DFT results

the Σ43 (335)[1-10] symmetric tilt grain boundary in fcc Cu (44-site bicrystal, 2.5 Å wide at its narrowest, GBs every 12 Å, 450 eV basis cutoff, strained along the GB normal at 0 K with lateral lattice constants fixed, ε = 0 at the pristine bicrystal length, positive = tensile) was studied in PBEsol (remark: the cell's two boundaries interact; not fully relaxed), where its normal stress at 18% elongation equals 12.2 GPa. Within RPBE, a perfect crystal of hcp Ru (uniaxial extension normal to (30-31), 0 K, transverse dimensions held constant, no shearing, minimal periodic cell forbids slip, + = tension) is found to have a normal stress at 18% elongation of 43.1 GPa, a normal stress at 19.5% elongation of 43.3 GPa, a normal stress at 20.25% elongation of 43.2 GPa, a normal stress at 21% elongation of 43.1 GPa, a normal stress at 24% elongation of 41.7 GPa and a normal stress at 27% elongation of 39.6 GPa. Within RPBE, substitutional Th at the Σ5(310)[001] symmetric tilt grain boundary in fcc Ir (1 Th/(0.23 nm² GB), tension ⊥ GB, T = 0 K, fixed lateral cell, 44-site bicrystal, min. width 3.9 Å, GB–GB distance 14 Å, ε vs. clean bicrystal length, tension > 0) is found to have a normal stress at 0% elongation of -11.1 GPa, a normal stress at 3% elongation of 3.1 GPa, a normal stress at 6% elongation of 13.6 GPa, a normal stress at 9% elongation of 19.9 GPa, a normal stress at 12% elongation of 21.4 GPa and a normal stress at 18% elongation of 18.2 GPa.